pyrochlore Y2Ge2O7 [Fd-3m], at 600 K by r²SCAN => 100 × F_cubic/F_harmonic at classical thermal displacements 17, percentage contribution of four-phonon processes to the scattering of heat-carrying phonons 12, 100 × κC/(κP + κC) 21
C49 HfSi2 [Cmcm] by r²SCAN => average on-site harmonic force constant for hafnium 227 N/m, average on-site harmonic force constant for silicon 159 N/m
Bi2OS2 [Cmc21], electrons by HSE06 + spin-orbit coupling => Seebeck coefficient (1e+18 cm⁻³ doping, 300 K) -364 uV/K, Seebeck coefficient (1e+19 cm⁻³ doping, 300 K) -180 uV/K, Seebeck coefficient (1e+20 cm⁻³ doping, 300 K) -54 uV/K, Seebeck coefficient (1e+21 cm⁻³ doping, 300 K) -38 uV/K
KPrPdO3 [C2/m] by r²SCAN (remark: without LO-TO splitting) => highest optical phonon frequency at Γ 631 1/cm
Ba3SrNb2O9 [P-3m1] by r²SCAN (remark: has imaginary modes; without LO-TO splitting) => highest optical phonon frequency at Γ 830 1/cm
CuAu-ordered CuInTe2 [P-4m2], at 300 K by r²SCAN+rVV10 => median free path of the heat carriers 92 nm, median group velocity of heat-carrying phonons 1.8 km/s, median heat-carrier lifetime 53 ps
CeVO4Cl [C2/m], at 600 K by r²SCAN => upper cut-off frequency enclosing 50% of the integrated spectral thermal conductivity κ(ω) for 100 nm grains 59 1/cm, upper cut-off frequency enclosing 90% of the integrated spectral thermal conductivity κ(ω) for 100 nm grains 693 1/cm
Ba5Nb4O15 [P-3m1], electrons as charge carriers by r²SCAN + spin-orbit coupling => Seebeck coefficient (1e+18 cm⁻³ doping, 300 K) -569 uV/K, Seebeck coefficient (1e+19 cm⁻³ doping, 300 K) -373 uV/K, Seebeck coefficient (1e+20 cm⁻³ doping, 300 K) -200 uV/K, Seebeck coefficient (1e+21 cm⁻³ doping, 300 K) -111 uV/K
Ba2BN2Cl [I4132] by r²SCAN (remark: without LO-TO splitting) => highest optical phonon frequency at Γ 1726 1/cm
SiP2O7 [P63/m], holes by HSE06 + spin-orbit coupling => Seebeck coefficient (1e+18 cm⁻³ doping, 300 K) 717 uV/K, Seebeck coefficient (1e+19 cm⁻³ doping, 300 K) 519 uV/K, Seebeck coefficient (1e+20 cm⁻³ doping, 300 K) 325 uV/K, Seebeck coefficient (1e+21 cm⁻³ doping, 300 K) 154 uV/K
CoRh2TiO6 [R3] by r²SCAN+U and HSE06 => highest longitudinal-optic (LO) polar mode frequency 697 1/cm
β-KSiH3 [Pnma], positive charge carriers (holes) by HSE06 + spin-orbit coupling => Seebeck coefficient (1e+18 cm⁻³ doping, 600 K) 715 uV/K, Seebeck coefficient (1e+19 cm⁻³ doping, 600 K) 516 uV/K, Seebeck coefficient (1e+20 cm⁻³ doping, 600 K) 318 uV/K, Seebeck coefficient (1e+21 cm⁻³ doping, 600 K) 121 uV/K
RhAsSe [P213] by HSE06 + spin-orbit coupling => undoped electrical conductivity over relaxation time at 900 K 0.0033 ×10¹⁸ per Ω m s
S [P3221], positive charge carriers (holes) by HSE06 + spin-orbit coupling => Seebeck coefficient (1e+18 cm⁻³ doping, 300 K) 596 uV/K, Seebeck coefficient (1e+19 cm⁻³ doping, 300 K) 400 uV/K, Seebeck coefficient (1e+20 cm⁻³ doping, 300 K) 222 uV/K, Seebeck coefficient (1e+21 cm⁻³ doping, 300 K) 94 uV/K
ZrSeS2 [P21/m] by r²SCAN+rVV10 and r²SCAN => conduction-band Fröhlich electron–phonon coupling constant 0.626, polaronic binding energy of a conduction electron 20 meV, effective mass of the electron polaron 0.90 m0, Fröhlich coupling constant α for holes 0.525, hole polaron stabilization energy 17 meV, polaron-renormalised hole mass 0.54 m0
scheelite-type CaMoO4 [I41/a] by r²SCAN => hole Fröhlich polaron binding energy 280 meV, electron polaron binding energy (Fröhlich model) 281 meV
SrB2S4 [P21/c], at 300 K by r²SCAN => median velocity of phonons carrying heat along the best-conducting direction 1.9 km/s, τ_median of heat carriers along the axis of largest κ 7.6 ps
beta-AuSe, electrons as charge carriers by r²SCAN + spin-orbit coupling (remark: The undoped crystal's own electrons and holes change the coefficient by 10 μV/K or more up to 10²⁰ per cm³ at 300 K, up to 10²⁰ at 600 K and up to 10²⁰ at 900 K, and the second set's often at heavier doping and lower temperature too. Those values hang on the overlap, and on giving electrons and holes the same relaxation time. r2SCAN can close a real gap. HSE06 gives these bands a gap of 0.15 eV) => Seebeck coefficient (1e+18 cm⁻³ doping, 300 K) -26 uV/K, Seebeck coefficient (1e+19 cm⁻³ doping, 300 K) -35 uV/K, Seebeck coefficient (1e+20 cm⁻³ doping, 300 K) -67 uV/K, Seebeck coefficient (1e+21 cm⁻³ doping, 300 K) -19 uV/K
Cd2TeSe [R3m] by HSE06 + spin-orbit coupling => a-axis Seebeck coefficient αa (undoped, T = 600 K) -248 uV/K, a-axis Seebeck coefficient αa (undoped, T = 900 K) -191 uV/K, Seebeck tensor component Scc at 600 K without doping -694 uV/K, Seebeck tensor component Scc at 900 K without doping -490 uV/K
AlSiP3 [Pnma] by r²SCAN + spin-orbit coupling (remark: The undoped crystal's own electrons and holes change the coefficient by 10 μV/K or more up to 10¹⁸ per cm³ at 600 K and up to 10¹⁹ at 900 K, and the second set's often at heavier doping and lower temperature too. Those values hang on the gap, and on giving electrons and holes the same relaxation time. r2SCAN usually makes a gap too narrow. HSE06 gives these bands a gap of 0.87 eV) => Seebeck coefficient S of the undoped material at 300 K -156 uV/K, Seebeck coefficient S of the undoped material at 600 K -76 uV/K, Seebeck coefficient S of the undoped material at 900 K -52 uV/K
MgNiO3 [R-3] by HSE => high-frequency dielectric constant 6.07, index of refraction 2.46, optical birefringence 0.448, sub-bandgap reflectance 0.179, clamped-ion polarisability 6.97 Å³ per formula unit
α-MgCl2, positive charge carriers (holes) by HSE06 + spin-orbit coupling => Seebeck coefficient (1e+18 cm⁻³ doping, 900 K) 774 uV/K, Seebeck coefficient (1e+19 cm⁻³ doping, 900 K) 576 uV/K, Seebeck coefficient (1e+20 cm⁻³ doping, 900 K) 380 uV/K, Seebeck coefficient (1e+21 cm⁻³ doping, 900 K) 199 uV/K
Cu2MoSe4 [P-42m], at 300 K by r²SCAN+rVV10 => median group speed of heat-carrying modes in the direction of poorest heat conduction 1.1 km/s, median heat-carrier lifetime in the least thermally conductive direction 34 ps
Ge3SiO8 [P3221], 2p core orbital of silicon, reference: silicon, in space group 227 by r²SCAN => electron binding energy with the valence band edge Ev taken as zero 99.38 eV, XPS chemical shift 0.59 eV, initial-state term of the binding energy shift ΔEB -1.78 eV, final-state contribution to the CLS 2.38 eV